{"compound": "diamond cubic Si", "system": "H–N defect pair (H_{i}–N_{Si}), charge 0, C3v symmetry, local vibrational mode: the 2nd highest of 3, 2-fold degenerate", "method": "RPBE at r²SCAN's lattice", "harmonic wavenumber (64-site cell, one k-point) [cm-1]": 666}
{"compound": "α-cristobalite SiO2(101) surface with 4.9 single silanol groups per nm²", "system": "band of the rock of CH3 bonded to O (2 modes per cell) at the reacting site after the step O-H* + Hf(MeCp)2Me(OMe) → O-Hf(MeCp)2(OMe)* + CH4, cell area 1.6 nm²", "method": "DFT-PBEsol", "remark": "such values missed their lab check in r2SCAN+rVV10; the product may have lower forms", "harmonic wavenumber (intensity-weighted mean) [cm-1]": 1135}